Simulation summary

Sc8Ir4ZnIn [C2/m] / DFT-PBEsol / E_form -0.71 eV atom⁻¹
orthorhombic Mg3CdS3Se [Pmmm] / DFT-PBEsol / E_form -1.18 eV atom⁻¹
hexagonal TaMo2C [P6_3/mmc] / optB88-vdW (remark: doubtful: it includes the strain energy of another functional's geometry) / E_form -0.03 eV atom⁻¹
tetragonal PtRh3Ni2Al6 [I4mm] / r²SCAN+rVV10 / E_form -0.95 eV atom⁻¹
orthorhombic K2LiInAs2 [Cmce] / DFT-HSE06 / E_form -0.66 eV atom⁻¹
Sc6Ir5 [Immm] / BEEF-vdW / E_form -0.96 eV atom⁻¹
monoclinic MoVPt2Se8 [P2] / MS2 (remark: doubtful: it includes the strain energy of another functional's geometry) / E_form -0.46 eV atom⁻¹
monoclinic ordered Mg0.5Cd0.5I2 [P2/m] / DFT-r2SCAN (remark: doubtful: it includes the strain energy of another functional's geometry) / E_form -1.13 eV atom⁻¹
Ba2MgGe2O7 [P-421m] / DFT (LDA) (remark: doubtful: it includes the strain energy of another functional's geometry) / E_form -2.67 eV atom⁻¹
tetragonal NiAsO4 [I4_1md] / DFT-r2SCAN / E_form -1.18 eV atom⁻¹
orthorhombic CuGa2AsSe2 [Cmc2_1] / PET-OMAD-S (machine-learned potential) / E_form -0.34 eV atom⁻¹
tetragonal La2Ta4Si3GeC2 [I4mm] / r²SCAN-L (remark: doubtful: it includes the strain energy of another functional's geometry) / E_form -0.62 eV atom⁻¹
trigonal SrLaIr2Ga2 [P-3m1] / vdW-DF-cx (remark: doubtful: it includes the strain energy of another functional's geometry) / E_form -0.59 eV atom⁻¹
HfZrTa2Si2 [I4mm] / DFT-HSE06 (remark: doubtful: it includes the strain energy of another functional's geometry) / E_form -0.78 eV atom⁻¹
orthorhombic Pb3ZnSTe3 [Amm2] / DFT-HSE06 / E_form -0.45 eV atom⁻¹
tetragonal NaAgGaAlO4 [I-4] / DFT-HSE06 / E_form -1.99 eV atom⁻¹
tetragonal Ti2TaNbRu2Al10 [I4/mmm] / optB88-vdW / E_form -0.32 eV atom⁻¹
monoclinic Sr2Ni5PdSn [Cm] / DFT-PBEsol / E_form -0.11 eV atom⁻¹
rhombohedral CaMgSn2O6 [R3] / DFT-PBEsol / E_form -2.22 eV atom⁻¹
monoclinic TiIrAu [C2/m] / GAM (remark: doubtful: it includes the strain energy of another functional's geometry) / E_form -0.31 eV atom⁻¹
cubic TaMnRuGa [F-43m] / OFR2 (remark: doubtful: it includes the strain energy of another functional's geometry) / E_form -0.34 eV atom⁻¹
Ru2Co3Ni5Ag6 [P1] / DFT-PBEsol / E_form 0.32 eV atom⁻¹
monoclinic AgZnGaS3 [Cm] / DFT-r2SCAN / E_form -0.75 eV atom⁻¹
orthorhombic CdPbAsSb [I2_12_12_1] / DFT-r2SCAN / E_form -0.02 eV atom⁻¹